First-principles data

Q: What does PBEsol + transition-state theory with r²SCAN vibrations give for the Zr adatom on Si/Zr-terminated CrB-type ZrSi(001) (ideal cut) (remark: the same calculation in r2SCAN missed its lab check on pure metals' adatoms; its lowest form is Zr on Si's site plus Si adatom; this ideal face wouldn't be stable in equilibrium)?
A: The log₁₀(D∥ / cm² s⁻¹) of the defect at 300 °C, parallel to [100] is -22.5, the log10 of the surface mass-transport diffusivity δD (cm³/s) at 100 °C along [100], stoichiometric crystal is -62.1, the log10 of the surface mass-transport diffusivity δD (cm³/s) at 300 °C along [100], stoichiometric crystal is -43.3 and the log10 of the surface mass-transport diffusivity δD (cm³/s) at 400 °C along [100], stoichiometric crystal is -38.1.

Task: estimate the r²SCAN + transition-state theory with r²SCAN vibrations result for a Mo_{i} center in Al8Mo3 (C2/m, no. 12) (unit cell angle β = 101°) (remark: this method missed its lab check on diffusion in compounds; its lowest form is Mo on Al's site plus Al interstitial; a lower path may exist).
Answer: log10(D_defect,b / cm² s⁻¹) at 300 °C -10.4